Calculated properties

- HfV2SiC4 [P3m1]: HSE06 calculated bandgap energy 0.00 eV
- Ca2AlGaN2 [Pmma]: PBEsol calculated bandgap energy 0.00 eV